| crystal | symmetry | system | functional | remark | quadrupole coupling eQVzz/h of ⁶⁹Ga [MHz] | net spin on the atom (in its Voronoi cell) [electrons] |
|---|---|---|---|---|---|---|
| wurtzite GaN | - | Sr_Ga, charge 0, spin 1/2, about Cs symmetry, nucleus: Ga with 4 N at 1.92 to 1.96 Å, 1.96 Å from the atom with the most spin, mean of 2 alike | r2SCAN on HSE06 geometries | - | 19.3 | -0.008 |
| beta-Ga2O3 | C2/m | S on O's site next to S on O's site, charge +1, spin 1/2, on the O site with 3 Ga at a mean 1.91 Å and the O site with 3 Ga at a mean 1.91 Å, about Ci symmetry, nucleus: Ga with 3 O at 1.81 to 1.83 Å and 1 S at 2.22 Å, 2.22 Å from the atom with the most spin, mean of 2 alike | r2SCAN on HSE06 geometries | this charge is never the stable one | 23.7 | -0.003 |